Computed values

LaF + F⁻ channel of DEA to gaseous LaF2 by B2GP-PLYP-D3(BJ)//ωB97X-D3(BJ) (remark: not checked against measurements) => thermochemical onset at 0 K 3.24 eV
hafnium tetrabromide (HfBr4) in C2/c by r2SCAN+rVV10//rev-vdW-DF2 (remark: not checked against measurements; has imaginary modes) => harmonic-phonon reaction free energy for formation from solid Hf and Br2 gas (200 °C, 1 bar) -1.504 eV per atom, harmonic-phonon reaction free energy for formation from solid Hf and Br2 gas (300 °C, 1 bar) -1.444 eV per atom, harmonic-phonon reaction free energy for formation from solid Hf and Br2 gas (400 °C, 1 bar) -1.384 eV per atom
clean cobalt (0001) surface, reaction Ru(tmm)(CO)3 → C7H5O3Ru* + H* (by C-H scission; Ru(tmm)(CO)3 = tricarbonyl(trimethylenemethane)ruthenium) at a full inhibitor layer of acetylacetone (enol) (bound by Hacac → C5H7O2* + ½ H2; 2.7 per nm²), less one molecule per cell,, 1.47 nm² cell by optB88-vdW//r2SCAN+rVV10 (remark: not checked against measurements; an unconfirmed saddle; the inhibitors move aside, over an unknown barrier) => apparent barrier (transition state vs. separated reactants) -1.37 eV, barrier height measured from the adsorbed state 0.94 eV, ΔETS = ETS(with inhibitor) − ETS(without inhibitor), best site on each surface 0.60 eV
amorphous In-Ga-Zn oxide (In:Ga:Zn = 1:1:2), O atom (bonded to 2 In and 1 Zn; 3.00 Å from the defect) at an O vacancy holding one H (charge -1; as H on metal; the missing O was bonded to 1 In and 2 Zn; nearest metals Zn at 1.6 Å, Zn at 1.9 Å, In at 2.0 Å, Zn at 3.0 Å and Zn at 3.1 Å) by DFT (r2SCAN) (remark: not checked against measurements; a learned potential made the glass; it may ionize in a larger cell; metals trap two of the electrons, and in HSE06 such forms are almost never as stable as charge +1; without the cell's charged background, about 0.2 eV higher per unit of positive charge; with the core hole its sign may differ) => O 1s XPS binding energy shift (initial-state approximation) referenced to the mean of all O sites in the defect-free film -0.15 eV, initial-state contribution to the O 1s binding energy shift, referenced to the same atom with no defect present -0.21 eV